polar o-HfO2 co-doped on the cation sublattice with Y (6.25%) and P (6.25%), fully relaxed (zero stress), one Hf28Y2P2O64 SQS realization, single ferroelectric domain, Voigt axes 1 ∥ long lattice vector and 3 ∥ P counted from fluorite by r2SCAN (remark: not checked against measurements) -> second-order elastic constant C44 58 GPa, second-order elastic constant C55 43 GPa, second-order elastic constant C66 78 GPa
rutile germanium oxide, Au substitutional on Ge, most stable configuration of each charge state by r2SCAN (remark: not checked against measurements) -> trap level E_t − E_v (0/-1) 1.91 eV, pressure derivative of the (0/-1) level position above the valence-band maximum 13 meV/GPa, rate of change with pressure of E_C − E_T for the (0/-1) level 38 meV/GPa
IrAl intermetallic (space group Pm-3m, cubic), vacancy-mediated Fe diffusion, replacing iridium, with an iridium-site vacancy as its partner by r2SCAN (remark: this method missed its lab check; the ideal crystal is unstable in this method; may not be converged with the cell's size; an upper bound) -> activation energy of diffusion at a fixed vacancy concentration 5.07 eV
ligand substitution reaction [Cr(NH2OH)(H2O)5]³⁺ + NH2OH → [Cr(NH2OH)2(H2O)4]³⁺ + H2O in water, ligand, in any protonation state: hydroxylamine by r2SCAN-D4/SMD//B3LYP-D4 with no outer waters (remark: the same calculation in ωB97M-V/SMD missed its lab check; the method's mean absolute error on like measurements is 10.1 log units) -> log10 of the association constant at 25 °C 8.3
acetylacetonate transfer from adsorbed Al(CH3CH(CH2)CH3)(acac) to the Al/Ru-terminated RuAl(110) surface leaving adsorbed Al(CH3CH(CH2)CH3), acac: acetylacetonate by RPBE//rev-vdW-DF2 (remark: this method puts whole depositions too far uphill) -> energy change of the surface reaction, each species adsorbed on its own 0.18 eV
gaseous RuOCl3, name: trichlorooxoruthenium by G0W0@ωB97X-D3(BJ)//ωB97X-D3(BJ) (remark: not checked against measurements) -> binding energy of the occupied level numbered 13 from the HOMO, degenerate sets counted once 16.2 eV, binding energy of the occupied level numbered 14 from the HOMO, degenerate sets counted once 16.4 eV, binding energy of the occupied level numbered 15 from the HOMO, degenerate sets counted once 16.4 eV, binding energy of the occupied level numbered 16 from the HOMO, degenerate sets counted once 25.4 eV, binding energy of the occupied level numbered 17 from the HOMO, degenerate sets counted once 30.3 eV
Ta (space group Im-3m), In on Ta's site at the 1/2⟨111⟩ edge dislocation, Burgers vector 1/2⟨111⟩, line along ⟨112⟩, glide plane (110), one defect per 8.0 Å of line by PBEsol (remark: the same calculation in r2SCAN missed its lab check) -> E_b to the dislocation, positive if attractive 0.20 eV
isolated Au atom on a WS2 monolayer under 3% in-plane biaxial tensile strain by transition-state theory on PBEsol (remark: the same calculation in r2SCAN+rVV10 missed its lab check on barriers; the prefactor is assumed, and may be tenfold off; only a scale, as the barrier is under 3 kT) -> single-path hopping rate in the most favorable direction at 25 °C 4e+12 s⁻¹, single-path hopping rate in the most favorable direction at 100 °C 5.5e+12 s⁻¹, single-path hopping rate in the most favorable direction at 250 °C 8.5e+12 s⁻¹, single-path hopping rate in the most favorable direction at 400 °C 1.2e+13 s⁻¹
cubic BAs (space group F-43m), As on B's site, net spin 1 μB at charge +1 and 0 μB at charge 0 by r2SCAN (remark: from an extrapolated curve; such barriers missed their lab check, and real ones can be far lower) -> classical barrier to electron trapping by the defect in charge state +1, from configuration-coordinate curves 1.36 eV
gaseous imidazole, C atom (bonded to H and 2 N), isolated, in vacuum by all-electron r2SCAN ΔSCF on r2SCAN+rVV10 geometries -> XPS chemical shift of C 1s vs. C bonded to 4 H in CH4(g) 1.06 eV
intermediate 2 of the aqueous Si(OH)3-OSi(OH)3 + HF reaction (Si-O bond breaking, cluster model of SiO2), 1 further explicit water, etchant at 1 mol/L, associative path; at this point: adduct by B3LYP-D4/C-PCM -> interatomic distance r(Si-O) for the bond to the departing group 1.648 Å, new Si–F bond length 1.693 Å, new bond–leaving group bond angle 95 degrees
hydroxylated m-HfO2(-111) with 2.3 terminal and 2.3 bridging OH groups per nm², band of the Hf-O stretch of O bonded to two Hf (mixed with the antisymmetric Hf-O stretch of O bonded to four Hf; one mode per cell) at the reacting site after the step O-H* + Hf(OMe)4 → O-Hf(OMe)3* + MeOH, computational cell 1.3 nm² in area by rev-vdW-DF2 (remark: such values missed their lab check in r2SCAN+rVV10; the product may have lower forms) -> harmonic vibrational wavenumber ν̃ 529 cm-1
amorphous In-Zn oxide (In:Zn = 1:3), hydroxyl's O at interstitial H (charge +1) by HSE06 ΔSCF on r2SCAN geometries (remark: a learned potential made the glass; without the cell's charged background, about 0.2 eV higher per unit of positive charge; some sites include a lasting rearrangement of the glass) -> O 1s XPS binding-energy shift from the element's mean in the defect-free film (31-site average) 1.49 eV, O 1s core-level binding energy shift relative to the O average in the defect-free film (minimum over 31 sites) 0.78 eV, O 1s core-level binding energy shift relative to the O average in the defect-free film (maximum over 31 sites) 2.64 eV, O 1s XPS binding energy shift from the oxygen average of the defect-free film, mean of the 6 sites coordinated to 2 In and 1 Zn 1.44 eV, O 1s XPS binding energy shift from the oxygen average of the defect-free film, mean of the 4 sites coordinated to 1 In and 1 Zn 0.90 eV, O 1s XPS binding energy shift from the oxygen average of the defect-free film, mean of the 8 sites coordinated to 1 In and 2 Zn 1.76 eV
wurtzite gallium(III) nitride, N–Mn complex (N_{i}–Mn_{Ga}), charge -1, spin 2, about Cs symmetry, nucleus: Mn with 5 N at 1.92 to 2.12 Å, part of the defect and with the most spin by HSE06 (remark: transition-metal guests' couplings missed their lab check; the orbital term is left out, and may be large) -> smallest-magnitude principal value of the ⁵⁵Mn hyperfine tensor -65.1 MHz, ⁵⁵Mn principal hyperfine coupling constant of intermediate magnitude -124 MHz, largest-magnitude principal value of the ⁵⁵Mn hyperfine tensor -130 MHz, core-polarisation part of the ⁵⁵Mn Fermi contact term -243 MHz
F adatom on Ru(0001) precovered with 3.9 O atoms per nm², slab area 1.02 × 10⁻¹⁴ cm² per cell by optB88-vdW//rev-vdW-DF2 (remark: the same calculation in rev-vdW-DF2 missed its lab check on clean surfaces) -> chemisorption or physisorption energy (negative if bound) -4.18 eV, ΔΔE_ads vs. clean surface (positive = weaker binding) 0.07 eV
monoclinic (P21/c) HfO2 with Al on 6.25% of the cation sites and Ta on 6.25% of the cation sites, clamped to the polar phase's (001) plane at -2% biaxial strain, in its own lowest orientation, one quasi-random Hf28Al2Ta2O64 cell by HSE06 on r2SCAN+rVV10 geometries (remark: not checked against measurements) -> energy relative to the polar orthorhombic Pca2_1 film -60.1 meV per formula unit
bare Rh(111), band of the antisymmetric deformation of CH3 bonded to Al and Rh (mixed with the antisymmetric deformation of CH3 bonded to Al; the higher in wavenumber of 2 such; one mode per cell) at the reacting site before the step Cl* + AlMe2* → AlMe2Cl (earlier: AlMe2Cl monomer dissociates at its bond to Cl), 1.0 nm² cell by rev-vdW-DF2 (remark: such values missed their lab check in r2SCAN+rVV10) -> harmonic vibrational wavenumber ν̃ 1401 cm-1
a-InGaZnO4 (6.9 OH/nm²), band of the Ga-O stretch of OH bonded to Ga (mixed with the bend of OH bonded to two Zn; the lower in wavenumber of 2 such; 2 modes per cell) at the reacting site before the step O-H* + WF6 → O-WF5* + HF, computational cell 1.2 nm² in area by rev-vdW-DF2 (remark: not checked against measurements; one small patch, and a learned potential made the glass) -> infrared band strength per cell for out-of-plane polarisation 12 km/mol
amorphous GaZnO_x (Ga/Zn = 2/1), O atom (bonded to 2 Ga and 1 Zn; 3.34 Å from the defect) at an O vacancy with one H 2.5 Å away (charge -1; as H on metal; the missing O was bonded to 2 Ga and 2 Zn; the metals nearest to the vacant site are Zn at 1.6 Å, Ga at 2.1 Å, Ga at 2.2 Å, Zn at 2.4 Å and Ga at 3.6 Å) by LAK on r2SCAN geometries (remark: such values missed their lab check; a learned potential made the glass; metals trap two of the electrons) -> oxygen-17 quadrupolar coupling C_Q 5.45 MHz
gaseous Sc(NH2), name: amidoscandium by G0W0@ωB97X-D3(BJ)//ωB97X-D3(BJ) (remark: not checked against measurements) -> binding energy of the occupied level numbered 7 from the HOMO, degenerate sets counted once 39.2 eV
amorphous phase of In-Ga-Zn-O with 3:2:1 cation stoichiometry, O atom (bonded to 2 In and 1 Ga; 3.00 Å from the defect) at an O vacancy holding two H (charge +2; as one H on metal and a hydroxyl; the missing O was bonded to 3 In and 1 Ga; nearest metals In at 2.1 Å, In at 2.2 Å, Ga at 2.4 Å, In at 2.4 Å and Ga at 3.7 Å) by LAK on r2SCAN geometries (remark: such values missed their lab check; a learned potential made the glass) -> oxygen-17 quadrupolar coupling C_Q 4.74 MHz
CH3F(ads) → CH3(ads) + F(ads) on the Pt(111) surface by rev-vdW-DF2 (remark: not checked against measurements) -> energy change of the surface reaction, each species adsorbed on its own 0.06 eV
Si vacancy with added H near the interface of pseudomorphic Si0.75Ge0.25 on Si(001), d_int = 3.4 Å (in Si, from interface #1) by r2SCAN (remark: one site in one model; a nearby site is lower; a lower state of another sort isn't counted; not checked against measurements) -> binding energy (positive if bound) relative to interstitial H 6.8 Å into the Si (Fermi level at the VBM of Si0.75Ge0.25) 2.08 eV
cadmium selenide (space group F-43m, cubic), tensile loading in the [100] direction, uniaxial stress state by r2SCAN -> deformation energy ΔE at 15% strain in tension 61.6 meV/atom, deformation energy ΔE at 17.5% strain in tension 86.1 meV/atom, deformation energy ΔE at 20% strain in tension 115.2 meV/atom, deformation energy ΔE at 22.5% strain in tension 149.0 meV/atom, deformation energy ΔE at 25% strain in tension 187.3 meV/atom
OH-terminated 4H-SiC(0001), one OH per outermost Si atom, ordered monolayer of the silanetriol C6H7F9O3Si (O-H* + R-Si(OH)3 → O-Si(OH)2R* + H2O, R = 1H,1H,2H,2H-perfluorohexyl) by BEEF-vdW on rev-vdW-DF2 geometries (remark: this kind of calculation missed its lab check; on the hexagonally stacked one of this polytype's two terraces; the silanes aren't cross-linked) -> grafting density giving the lowest per-molecule energy (of 2.44, 3.05 and 3.49) 3.05 molecules/nm²
amorphous La2Si2O7, reaction Si-O + H2 → Si-H + H-O of one molecule with one Si-O bond, at one 1.59 Å bond picked for a low transition state, with the attacked Si bonded to 4 O, and the leaving O to 1 Si and 2 La at angles of 94° and 114° to the bond by PBE0-D3(BJ) on r2SCAN+rVV10 geometries (remark: not checked against measurements; a learned potential made the glass; the search is unsure in glasses with a metal) -> energy of the pre-reaction complex relative to the gas-phase molecule and the bare glass -0.11 eV
anatase TiO2 with 1 Pb for Ti and 2 interstitial H in 16 formula units, lowest arrangement found, stress-free, space group C2, the ideal anatase cell's axes a ≤ b, single domain at 0 K and fixed strain by r2SCAN+rVV10 with PBEsol's Born charges and ε∞ (remark: this method missed its lab check) -> min. principal dielectric constant (static) 27.9, intermediate principal component of the diagonalized static dielectric tensor 42.5, maximum static dielectric eigenvalue ε_max 45.2
amorphous InGaO_x (In/Ga = 1/1), O atom (bonded to 1 In and 2 Ga; 2.47 Å from the defect) at an O vacancy (charge +2; the missing O was bonded to 1 In and 3 Ga; nearest metals Ga at 2.2 Å, Ga at 2.3 Å, Ga at 2.3 Å, In at 2.7 Å and Ga at 3.0 Å) by HSE06 on r2SCAN geometries (remark: such values missed their lab check; a learned potential made the glass) -> oxygen-17 quadrupolar coupling C_Q 4.44 MHz
loss of one Cl atom from adsorbed CH3Cl to the surface, forming CH3* and Cl*, on Si-terminated Mo5Si3(110) by optB88-vdW//rev-vdW-DF2 (remark: not checked against measurements) -> energy change of the surface reaction, each species adsorbed on its own -1.93 eV
wurtzite-structure ZnS with 33.3% of its cation sites occupied by Mg, zero pressure, one Zn32Mg16S48 SQS, single-domain state by r2SCAN (remark: not checked against measurements) -> piezoelectric coefficient e33 0.33 C m⁻², piezoelectric coefficient e31 -0.19 C m⁻², piezoelectric coefficient e15 -0.15 C m⁻², effective piezoelectric stress coefficient e31,f of a clamped film -0.31 C m⁻²
bare Mo(110) slab, O atom (bonded to C and Ti, and to Mo of the surface; one of 4 alike) of intact adsorbed Ti(OMe)4, surface coverage 0.89 nm⁻² by PBEsol ΔSCF on r2SCAN+rVV10 geometries (remark: not checked against measurements) -> core-level O 1s binding-energy shift (relative to O bonded to C and Ti in gaseous Ti(OMe)4, after adding the adsorbate-free surface's work function) -0.59 eV
aqueous cleavage of the Si-O bond of Si(OH)-O at a corner of the cube Si8O12, whose other corners bear H (a cluster model of SiO2) by water (helped by H3PO4), explicit solvation by 3 further H2O, 1 mol dm⁻³ etchant, direct mechanism involving no adduct, as an alternative to the lowest route found by PBE0-D3(BJ)/SMD//B3LYP-D4 (remark: this method missed its lab check) -> Gibbs energy of activation at 25 °C taken as the largest increase from the reactants or any preceding minimum 97.1 kJ/mol